{"formula": "(0001)-oriented β-Si₃N₄ covered by NH₂ and NH species at respective areal densities of 6.0 and 6.0 per nm²", "case": "etch step (*N)2SiF2 + H2O(g) + H2O(g) → (*N)SiF2(OH) + *NH + H2O(g) (H2O breaking the Si-N back bond, with a second H2O as the proton's relay; once the site has reacted with 1 HF; the site also has a dative bond to *NH2), 1.50 nm² surface cell", "xc": "HSE06-D3(BJ)//r2SCAN+rVV10", "calculated pre-reaction bandgap of the thin slab with surface states [eV]": 4.40, "slab HOMO energy vs. vacuum before the reaction step [eV]": -5.19, "vacuum-aligned LUMO level of the starting slab [eV]": -0.79}